{"formula": "bare Cu(111) surface", "case": "inhibitor layer of (dimethylamino)trimethylsilane (bound by SiMe3(NMe2) → SiC5H14N* + ½ H2), in-plane cell area 1.48 nm²", "xc": "RPBE//r2SCAN+rVV10", "remark": "r2SCAN+rVV10 missed its lab check on layers' densities and losses; the full layer is unfavourable at 200 °C and 100 Pa; the full layer's count is a toss-up; this layer may not form", "reaction energy per added molecule (from 2 to 2.7 per nm²) [eV]": 2.04, "reaction energy per added molecule (from 2.7 to 3.4 per nm²) [eV]": 3.91}
{"formula": "the aqueous conversion of [WO3(H2SiO4)]²⁻ (distorted trigonal bipyramidal, singlet, ligand bound by 2 O, protonated at O ×2) to [WO3(H3SiO4)(OH)]²⁻ (trigonal bipyramidal, singlet, ligand bound by 1 O, protonated at O ×3)", "case": "balanced by liquid water; ligand, in any protonation state: silicate", "xc": "PBE0-D3(BJ)/SMD//B3LYP-D4 with no outer waters", "remark": "not checked against measurements", "standard Gibbs energy change at 25 °C [kJ/mol]": 5.8}
{"formula": "SiGe (F-43m) with In on 3.12% of the Si sites (7.3×10²⁰ cm⁻³)", "case": "ordered alloy, periodic array of neutral dopants, at the undoped r2SCAN lattice, no spin-orbit coupling", "xc": "HSE06 on r2SCAN geometries", "remark": "not checked against measurements", "Fermi level below the valence band edge (undoped host with as many holes in jellium) [eV]": 0.295}
{"formula": "N + Os system (two neutral atoms in free space)", "case": "lowest electronic state found, unrestricted calculation", "xc": "scalar-relativistic Hartree-Fock", "remark": "unlike r2SCAN's", "net number of unpaired spins (0.2 Å apart)": 3, "net number of unpaired spins (0.25 Å apart)": 3}